DFT results

Within SevenNet-0 (machine-learned potential), the (010) surface of V9Ir [C2/m] (8.4 Å film) is found to have a specific surface energy of 2.7 J/m^2.
The (11-20) face of IrNiSi4 [R-3m] (thickness t = 5.9 Å) was studied in PBEsol, where its WF equals 4.9 eV.